Simulation summary

Calculations on tetragonal intermetallic NiCu12Au3 (P4/mmm, no. 123) with r²SCAN yield a ρλ product along the least favorable axis of 12.6 ×10⁻¹⁶ Ω m².